First-principles data

r2SCAN+rVV10 gives a C atom (bonded to 2 H, C and S) of intact adsorbed EtSH on adsorbate-free Ru(0001) (adsorbed at a surface density of 0.99 × 10¹⁴ per cm²) (remark: at best metastable, as a reacted form is lower) a C-H bond length (min) of 1.09 Å, a longest C–H bond length of 1.10 Å, an internuclear distance of the carbon-carbon bond of 1.51 Å, a bond length d(C-S) of 1.84 Å and a z coordinate relative to the highest non-hydrogen atom of the slab without adsorbate of 3.2 Å.

r2SCAN+rVV10 predicts that a C atom (in C3H7Cl2Si; bonded to 2 H, C and Si) of reacted Si(nPr)Cl3 (split into C3H7Cl2Si (on O) and Cl (on Hf)) on amorphous HfO2 with 6.7 OH per nm² (coverage 0.84 per nm²) (remark: one small patch, and a learned potential made the glass; other products may be lower) has a C-H bond length (min) of 1.09 Å, a longest C–H bond length of 1.10 Å, an internuclear distance of the carbon-carbon bond of 1.53 Å, a bond length d(C-Si) of 1.84 Å and a z coordinate relative to the highest non-hydrogen atom of the slab without adsorbate of 3.0 Å.

r2SCAN+rVV10 predicts that a C atom (in a molecule with no bond to the surface; bonded to 2 H, O and C; one of 4 alike) of intact adsorbed Si(OEt)4 on (101) surface of α-cristobalite SiO$_{2}$ with a single-silanol density of 4.9 nm⁻² (adsorbed at a surface density of 0.61 × 10¹⁴ per cm²) has a C-H bond length (min) of 1.09 Å, a longest C–H bond length of 1.10 Å, a bond length d(C-O) of 1.45 Å, an internuclear distance of the carbon-carbon bond of 1.51 Å and a z coordinate relative to the highest non-hydrogen atom of the slab without adsorbate of 2.5 Å.

r2SCAN+rVV10 gives a C atom (bonded to 3 H and N; one of 2 alike) of intact adsorbed HNMe2 on amorphous Si$_{3}$N$_{4}$ with NH$_{2}$ and NH surface densities of 4.3 and 4.3 nm⁻², respectively (adsorbed at a surface density of 0.86 × 10¹⁴ per cm²) (remark: one small patch, and a learned potential made the glass; the surface is metastable, as it has a lower form) a C-H bond length (min) of 1.09 Å, a longest C–H bond length of 1.10 Å, a bond length d(C-N) of 1.47 Å and a z coordinate relative to the highest non-hydrogen atom of the slab without adsorbate of 0.3 Å.

r2SCAN+rVV10 gives a C atom (bonded to 3 H and C) of intact adsorbed Pt(MeCp)Me3 on adsorbate-free Ir(111) (adsorbed at a surface density of 0.98 × 10¹⁴ per cm²) a C-H bond length (min) of 1.09 Å, a longest C–H bond length of 1.10 Å, an internuclear distance of the carbon-carbon bond of 1.49 Å and a z coordinate relative to the highest non-hydrogen atom of the slab without adsorbate of 3.4 Å.

r2SCAN+rVV10 predicts that a C atom (in C2H6N; bonded to 3 H and N, and to La of the surface) of the adsorbed product of the step SiMe3(NMe2) → SiMe3* + NMe2* on hexagonal La$_{2}$O$_{3}$ with a bare (0001) surface (adsorbed at a surface density of 0.83 × 10¹⁴ per cm²) (remark: the product may have lower forms) has a C-H bond length (min) of 1.10 Å, a longest C–H bond length of 1.12 Å, a bond length d(C-N) of 1.45 Å, an interatomic distance of the C-La bond (adsorbate to substrate) of 3.08 Å and a z coordinate relative to the highest non-hydrogen atom of the slab without adsorbate of 1.8 Å.

r2SCAN+rVV10 predicts that a C atom (in C4H10Ga; bonded to 3 H and C; C-C 1.53 Å) of reacted GaEt3 (split into C4H10Ga (on Al and O) and C2H5 (on Al)) on clean α-Al$_{2}$O$_{3}$(0001) surface (adsorbed at a surface density of 0.73 × 10¹⁴ per cm²) (remark: other products may be lower) has a C-H bond length (min) of 1.09 Å, a longest C–H bond length of 1.11 Å and a z coordinate relative to the highest non-hydrogen atom of the slab without adsorbate of 2.5 Å.

r2SCAN+rVV10 predicts that a C atom (in CH3; bonded to 3 H, and to Si of the surface) of reacted GaMe3 (split into C2H6Ga (on Si) and CH3 (on Si)) on Si(100)-(2×1), with one H on each dimer atom (coverage 0.85 per nm²) (remark: other products may be lower) has a C-H bond length (min) of 1.09 Å, a longest C–H bond length of 1.10 Å, an interatomic distance of the C-Si bond (adsorbate to substrate) of 1.89 Å and a z coordinate relative to the highest non-hydrogen atom of the slab without adsorbate of 1.8 Å.

r2SCAN+rVV10 predicts that a C atom (in C5H15N2Si; bonded to 3 H and N; C-N 1.47 Å; one of 2 alike) of reacted SiMe2(NMe2)2 (split into C5H15N2Si (on Mo) and CH3 (on Mo)) on bare Mo(110) (coverage 0.89 per nm²) (remark: other products may be lower) has a C-H bond length (min) of 1.09 Å, a longest C–H bond length of 1.10 Å and a z coordinate relative to the highest non-hydrogen atom of the slab without adsorbate of 3.0 Å.

r2SCAN+rVV10 predicts that a C atom (bonded to 3 H and O) of intact adsorbed SiMe3(OMe) on clean (110) surface of RuAl (adsorbed at a surface density of 1.00 × 10¹⁴ per cm²) (remark: at best metastable, as a reacted form is lower) has a C-H bond length (min) of 1.09 Å, a longest C–H bond length of 1.10 Å, a bond length d(C-O) of 1.43 Å and a z coordinate relative to the highest non-hydrogen atom of the slab without adsorbate of 3.0 Å.

r2SCAN+rVV10 predicts that a C atom (in C3H9Si; bonded to 3 H and Si; one of 3 alike) of reacted SiMe3Cl (split into C3H9Si (on O) and Cl (on Ti)) on bare anatase TiO2(101) (coverage 0.86 per nm²) (remark: other products may be lower) has a C-H bond length (min) of 1.09 Å, a longest C–H bond length of 1.10 Å, a bond length d(C-Si) of 1.86 Å and a z coordinate relative to the highest non-hydrogen atom of the slab without adsorbate of 2.0 Å.